LAK on r²SCAN geometries gives an O atom (bonded to 1 In, 1 Ga and 1 Zn; 3.96 Å from the defect) at an O vacancy (charge +2; the missing O was bonded to 1 In and 3 Zn; nearest metals In at 2.0 Å, Zn at 2.0 Å, Zn at 2.3 Å, Zn at 3.1 Å and Zn at 3.2 Å) in low-density non-crystalline InGaZnO4 (mass density 4.75 g/cm³) (remark: such values missed their lab check; a learned potential made the glass) a ¹⁷O NMR quadrupolar coupling parameter C_Q of 3.74 MHz.